{"formula": "W3S5Se", "sg": "P3m1", "xc": "r²SCAN+D3(BJ)-ATM", "formation energy [eV/atom]": -0.93}
{"formula": "MgScNi", "sg": "I4mm", "xc": "HSE06", "remark": "without LO-TO splitting", "highest zone-center phonon frequency [cm-1]": 285}
{"formula": "TiV2Ru", "sg": "F-43m", "xc": "PET-MAD-S 1.6 (machine-learned potential)", "lowest optical phonon at the zone centre (negative if imaginary) [cm⁻¹]": 214.5}
{"formula": "Zn4S2SeTe", "sg": "I-42m", "xc": "PBEsol", "mean electron effective mass [m_e]": 0.13}
{"formula": "Pt2ZnGa2", "sg": "P-3m1", "xc": "HSE06", "remark": "without LO-TO splitting", "highest zone-center phonon frequency [cm-1]": 226}
{"formula": "ScBiV2O8", "sg": "I-4m2", "xc": "PET-OMat-S (machine-learned potential)", "volume [Å³/atom]": 13.5}
{"formula": "BaSr2PbSb2O", "sg": "I4mm", "xc": "r²SCAN0+SOC", "remark": "doubtful: the cell and its end members may not have kept one structure", "energy of mixing from BaSr3Sb2O and BaPb3Sb2O in the I4mm structure [meV/atom]": -39.78}
{"formula": "tetragonal KN3", "case": "-2% axial strain in the [100] direction", "xc": "HSE06", "calculated smallest direct gap [eV]": 5.545}
{"formula": "Nb3C2", "sg": "P4/mbm", "xc": "PBEsol", "volume [Å³/atom]": 11.8}
{"formula": "TaNbW2C2", "sg": "P3m1", "xc": "TPSS", "density of states within about 0.2 eV of the Fermi level [states/eV per atom]": 0.341}
{"formula": "VMoF6", "sg": "R-3", "case": "+0.75% uniaxial strain along [11-20]", "xc": "r²SCAN", "net magnetic moment [μB/atom]": 0.62}
{"formula": "Zn2SSe", "sg": "R3m", "case": "+1% biaxial strain in the (0001) plane", "xc": "HSE06", "calculated smallest direct gap [eV]": 2.608}